Simulation summary

Formula, Symmetry, System, Theory, Remark, Result, observed
LaScS3, Pnma, -, DFT (r2SCAN), -, mass density 4.07 g/cm3; ΔE vs. competing phases -25 meV per atom; energy of cohesion 5.76 eV/atom, -
Li2GeC3Br4, "P-3m1, #164", -, r2SCAN+rVV10, -, mass density 3.36 g/cm3; ΔE vs. competing phases 40 meV per atom; energy of cohesion 4.46 eV/atom; density of states at the Fermi level 0.01 per eV per atom, -
Li5Ni13O18, "I4_1/amd, #141", -, r2SCAN+U, -, ΔE_f -1.36 eV/atom, -
TaMoCl7, "P4_2/mmc, #131", -, r2SCAN+U, -, magnetic moment 0.00 Bohr magnetons per atom, -
Zr5RuSb3, "P6_3/mcm, #193", -, DFT (PBE), -, ΔE_f -0.64 eV/atom, -
ε-iron oxyhydroxide, -, -, r2SCAN+U+rVV10, -, mass density 4.47 g/cm3; ΔE vs. competing phases -14 meV per atom, FeO(OH) (phase not stated): density 4.37 g/cm³
RbCrTi4O10, "Cm, #8", -, DFT (r2SCAN), -, atomic volume 12.8 Å³ per atom, -
LuBi3O4Se2, "P4mm, #99", -, HSE06+D3, -, magnetic moment 0.00 Bohr magnetons per atom, -
La4BiO4Br, "Imma, #74", -, hybrid DFT (HSE06), -, calculated min. direct gap 2.10 eV, -
ordered Cs0.2Li0.8F, "F-43m, #216", -, hybrid DFT (HSE06), -, calculated band gap 8.02 eV, -
ZrTiF6, Fm-3m, -, r2SCAN+U, -, spin polarisation of the current along its most favourable direction 0.0 %; maximum altermagnetic spin splitting 0.00 eV; average altermagnetic spin splitting 0.000 eV, -
NiIrBe2, "Fm-3m, #225", -, DFT (r2SCAN), -, atomic volume 9.8 Å³ per atom, -
Cs2NaLuF6, "Fm-3m, #225", -, r2SCAN+rVV10, -, atomic volume 17.6 Å³ per atom, -
GeBrCl, "R-3, #148", -, r2SCAN+rVV10, -, magnetic moment 0.00 Bohr magnetons per atom, -
UCo4B4, "P4_2/nmc, #137", -, DFT (PBE), -, magnetic moment 0.00 Bohr magnetons per atom, -
HfTaCo, "F-43m, #216", -, DFT (r2SCAN), -, mass density 12.73 g/cm3; ΔE vs. competing phases 468 meV per atom; energy of cohesion 6.16 eV/atom; density of states at the Fermi level 0.64 per eV per atom, -
Fe4B6O13, "P1, #1", -, r2SCAN+U, -, shear elastic modulus 36 GPa; Young's modulus E 94 GPa, -
Th3CO4, "R-3m, #166", -, DFT (r2SCAN), -, mass density 10.06 g/cm3; ΔE vs. competing phases 33 meV per atom; energy of cohesion 7.82 eV/atom, -
Ba2AuBi, "Fm-3m, #225", -, r2SCAN+rVV10, -, mass density 7.97 g/cm3; energy of cohesion 3.73 eV/atom, -
Mn2VF6, "P-31m, #162", -, DFT (PBE), -, highest magnetic moment on any atom 4.17 μ_B; spontaneous magnetization 0.71 T; energy advantage of parallel spin alignment over the best alternative arrangement -37 meV per magnetic atom, -
boron oxide, "C2, #5", -, DFT (r2SCAN), -, ε_elec from r2SCAN 1.57, -
Mn2ZrSe4, "Cmmm, #65", -, r2SCAN+rVV10, -, magnetic moment 0.00 Bohr magnetons per atom, -
LiCoP3O9, "P1, #1", -, r2SCAN+U, the magnetic order is undecided, highest magnetic moment on any atom 2.65 μ_B; spontaneous magnetization 0.23 T, -
LuHfSbO6, "P312, #149", -, hybrid DFT (HSE06), -, calculated band gap 5.08 eV, -
CuNpO4, "P2_1/c, #14", -, DFT (r2SCAN), -, bulk modulus 118 GPa, -
GaCrWO6, "P321, #150", -, r2SCAN+U, -, highest magnetic moment on any atom 2.44 μ_B; spontaneous magnetization 0.00 T; energy advantage of parallel spin alignment over the best alternative arrangement -3 meV per magnetic atom, -
NiFe2TiO6, "R3, #146", -, r2SCAN+U, -, magnetic moment 0.80 Bohr magnetons per atom, -
CH2PN, "Cm, #8", -, r2SCAN+D4, -, mass density 1.18 g/cm3; ΔE vs. competing phases 553 meV per atom, -
MnFeO4, "P312, #149", -, DFT (r2SCAN), -, atomic volume 9.1 Å³ per atom, -
B2 ScCd, Pm-3m, (211) surface, DFT (r2SCAN), -, electron work function 3.58 eV, -
BaCdOSe, "P6_3mc, #186", -, r2SCAN+rVV10, -, ΔE_f -1.90 eV/atom, -
K2PdS2, "Immm, #71", -, DFT (r2SCAN), -, ΔE_f -1.08 eV/atom, -